Simulation summary

ordered Hf₀.₂₅Zr₀.₇₅O₂ (space group P4̄m2, #115) by MACE-MPA-0+D3(BJ) (machine-learned potential) => ΔE_f -3.61 eV atom⁻¹
As1 O2 Sb2 (space group C2/m, #12) by r²SCAN+D3(BJ) => ΔE_f -0.83 eV atom⁻¹